Calculated properties

r2SCAN meta-GGA gives Ti$_{5}$Fe$_{4}$Cu in P4/mmm a plasma frequency of 3.58 eV, a Fermi velocity v$_{F}$ (rms) of 3.40 ×10⁵ m/s, a product of electrical resistivity ρ and carrier mean free path λ of 14.7 ×10⁻¹⁶ Ω m², a minimum plasma frequency of 2.95 eV, a maximum plasma frequency of 3.86 eV and a resistivity × MFP along the best axis of 12.4 ×10⁻¹⁶ Ω m².
r2SCAN meta-GGA predicts that SrCa$_{6}$Mg$_{6}$ in Immm has a spectral reflectance R(λ) at 450 nm of 64 %, a spectral reflectance R(λ) at 550 nm of 72 %, a spectral reflectance R(λ) at 633 nm of 79 % and a spectral reflectance R(λ) at 650 nm of 80 %.
r²SCAN+rVV10 predicts that Hg$_{3}$HfO$_{2}$F$_{6}$ in R$\bar{3}$m has an enthalpy of formation of -2.28 eV per atom.
HSE06 hybrid DFT predicts that NiRuIn$_{2}$ in P4/mmm has a calculated band gap of 0.00 eV.
r²SCAN shifted to the HSE06 gap predicts that LiCmO2 in P21/c has an optical absorption edge at 1 μm⁻¹ (direct transitions only) of 5.03 eV, a calculated blueshift of the absorption onset from the bandgap of 0.21 eV, an optical absorption edge at 10 μm⁻¹ (direct transitions only) of 5.22 eV, an optical absorption coefficient for vertical transitions at a wavelength of 589 nm of 0.00 per μm and an ideal solar cell efficiency for a 0.5 μm thick absorber with direct absorption only of 0.0 %.
r2SCAN meta-GGA predicts that Sr$_{3}$CrN$_{4}$ in Pnma has an occupation n_3d per Cr atom of 4.2, a chromium 3d band centre (filled states only, valence band top at zero) of -3.18 eV, an occupation n_2p per N atom of 4.4 and a nitrogen 2p band centre (filled states only, valence band top at zero) of -1.90 eV.
r2SCAN meta-GGA gives La$_{2}$Ni$_{2}$Ge in C2/c an elastic shear modulus of 28.6 GPa, an E of 77.1 GPa, a ν of 0.35, a density of 7.70 g/cm^3, a modulus of hydrostatic compression of 83.3 GPa and an elastic anisotropy (universal index) of 0.37.
r²SCAN shifted to the HSE06 gap predicts that CaCuPdF$_{6}$ in P4$_{2}$nm has a n$_{∞}$ of 1.61, an electronic part of the relative permittivity (ε$_{el}$) of 2.59, an optical constant n at 589 nm of 1.65, a long-wavelength Δn of 0.017, a Δn at 589 nm of 0.015 and an Abbe value of 21.
r2SCAN meta-GGA gives FePd$_{3}$ in Imm2 an unscreened Drude plasma frequency ħω_p of 5.45 eV, an unscreened plasma energy (minimum over polarisation directions) of 4.79 eV, an energy of the lowest plasmon mode of 7.96 eV, a −ε$_{1}$/ε$_{2}$ at 633 nm of 0.39, a percentage of solar radiation absorbed by an opaque slab of 33 % and a luminous transmittance T$_{lum}$ for a 10 nm thin film of 19 %.
r²SCAN+SOC gives Na$_{4}$CaU$_{3}$N$_{8}$ in R$\bar{3}$m a valence-band spin splitting of 0.00 meV, a spin-splitting parameter α of the valence band of 0.00 eV Å, a spin splitting of the conduction band of 0.00 meV and a conduction-band spin-splitting constant α of 0.00 eV Å.
r2SCAN meta-GGA predicts that RbTl2RuF6 in Pmmn has an energy above the ground-state hull of 45 meV atom⁻¹, an atomization energy per atom of 3.81 eV per atom, a density of 5.88 g/cm^3 and an energy of formation including the spin-orbit interaction of -2.120 eV per atom.
r²SCAN+rVV10 gives CsTlI2Br6 in P-1 a distance between the nearest thallium and bromine atoms of 2.57 Å, a distance between the nearest iodine and bromine atoms of 2.70 Å and a distance between the nearest cesium and bromine atoms of 3.64 Å.
r2SCAN meta-GGA predicts that CaNiCuGe$_{2}$ in I$\bar{4}$m2 has a spectral reflectance R(λ) at 450 nm of 45 %, a spectral reflectance R(λ) at 550 nm of 30 %, a spectral reflectance R(λ) at 633 nm of 38 % and a spectral reflectance R(λ) at 650 nm of 44 %.
r2SCAN meta-GGA gives Cd$_{6}$GeO$_{8}$ in Fm$\bar{3}$m a density of states effective mass for electrons of 0.20 m_0, an effective DOS N$_{c}$ (T = 300 K) of 2.2e+18 cm^-3, a spacing of the two lowest CBs of 4.30 eV, a hole effective mass of 1.0 m_0, a hole density-of-states effective mass of 3.1 m_0 and a N$_{V}$ (300 K) of 1.4e+20 cm^-3.
r²SCAN+U+rVV10 shifted to the HSE06 gap gives NaAgMnBr$_{4}$ in Imma a n$_{∞}$ of 1.87, an electronic part of the relative permittivity (ε$_{el}$) of 3.50, an optical constant n at 589 nm of 1.92, a long-wavelength Δn of 0.016, a Δn at 589 nm of 0.021 and an Abbe value of 26.
r2SCAN meta-GGA gives Pd$_{5}$Al$_{2}$Si in Pbam an electric field gradient V$_{zz}$ at Al of 1.63 ×10²¹ V/m², a (V$_{xx}$ − V$_{yy}$)/V$_{zz}$ at the Al site of 0.16, an unsigned quadrupole coupling constant (QCC) of Al of 5.77 MHz, a highest nuclear quadrupole resonance frequency of aluminum of 1.72 MHz, an electric field gradient V$_{zz}$ at Si of 2.73 ×10²¹ V/m² and a (V$_{xx}$ − V$_{yy}$)/V$_{zz}$ at the Si site of 0.64.